Formula, System, Method, Remark, Segregation energy relative to a substitutional site in bulk CuAl2 (negative = favorable segregation) [eV]
Ag substituting for Al at the (101)[010] symmetric tilt grain boundary in θ-CuAl2, "substituting for Al 3.5 Å from the boundary plane, one solute atom per 0.92 nm²", DFT-r2SCAN, not checked against measurements; a lower structure of the clean boundary exists, -0.05